Calculated properties

1. bare (111)-oriented copper surface, ordered monolayer of the alkyne C14H26 (R-C≡CH → RCC* + ½ H2, R = dodecyl), 5.21 molecules per nm², 2 per cell: BEEF-vdW on rev-vdW-DF2 geometries (remark: not checked against measurements) reaction energy per molecule (from the uncoated surface and the gas, negative if favourable) -0.86 eV, work function of the uncoated surface 4.99 eV